DFT results

1. FeNi7 (space group Fm-3m): PBEsol+SOC near-Fermi-level density of states (DOS, window half-width ≈ 0.2 eV) 1.235 states/eV per atom, maximum site-projected spin moment 2.800 Bohr magnetons, maximum absolute local orbital moment 0.056 Bohr magnetons
2. Mg$_2$Y$_2$HgAu$_3$ (space group I4mm): DFT-PBEsol near-Fermi-level density of states (DOS, window half-width ≈ 0.2 eV) 0.499 states/eV per atom
3. Sc$_2$InS (space group R$\bar{3}$m): optB88-vdW near-Fermi-level density of states (DOS, window half-width ≈ 0.2 eV) 0.529 states/eV per atom, avg. Fermi velocity v$_F$ 3.994 10⁵ m/s
4. Pd$_2$Cu$_2$InSn (space group I4mm), +1.6% biaxial strain in the (110) plane: DFT-r2SCAN near-Fermi-level density of states (DOS, window half-width ≈ 0.2 eV) 0.367 states/eV per atom, E$_{strained}$ − E$_{unstrained}$ 5.125 meV per atom, half-trace of the in-plane stress tensor (compression negative) 2.974 GPa
5. CaLaNi (space group Cmcm): DFT-HSE06 near-Fermi-level density of states (DOS, window half-width ≈ 0.2 eV) 0.654 states/eV per atom
6. Ti2GeO (space group R3m): DFT-PBEsol near-Fermi-level density of states (DOS, window half-width ≈ 0.2 eV) 0.629 states/eV per atom, avg. Fermi velocity v$_F$ 2.643 10⁵ m/s
7. Ta$_3$ZrW$_2$ (space group P4/mmm), +3% uniaxial strain along [001], other dimensions held: r2SCAN+SOC near-Fermi-level density of states (DOS, window half-width ≈ 0.2 eV) 0.924 states/eV per atom, E$_{strained}$ − E$_{unstrained}$ 12.57 meV per atom, σ$_{uniaxial}$ (tensile > 0) 7.343 GPa
8. LaCuSb2 (space group P4/nmm): BEEF-vdW (remark: doubtful) near-Fermi-level density of states (DOS, window half-width ≈ 0.2 eV) 0.364 states/eV per atom
9. BaIn$_2$ (space group P6/mmm): DFT (LDA) near-Fermi-level density of states (DOS, window half-width ≈ 0.2 eV) 0.834 states/eV per atom, avg. Fermi velocity v$_F$ 3.264 10⁵ m/s, arithmetic mean of the Voigt and Reuss shear moduli 20.52 GPa, VRH Young's modulus 51.67 GPa, single-crystal elastic constant C11 84.71 GPa, single-crystal elastic constant C12 28.36 GPa
10. VTiSn2C4 (space group P3m1): optPBE-vdW near-Fermi-level density of states (DOS, window half-width ≈ 0.2 eV) 0.390 states/eV per atom
11. Y$_2$HfTi$_3$Ir$_4$ (space group C222), +1.6% uniaxial strain along [100]: DFT-r2SCAN near-Fermi-level density of states (DOS, window half-width ≈ 0.2 eV) 0.935 states/eV per atom, E$_{strained}$ − E$_{unstrained}$ 1.980 meV per atom, σ$_{uniaxial}$ (tensile > 0) 2.112 GPa
12. Ru$_2$IrNi (space group Pmm2): MS1 near-Fermi-level density of states (DOS, window half-width ≈ 0.2 eV) 1.124 states/eV per atom, avg. Fermi velocity v$_F$ 3.608 10⁵ m/s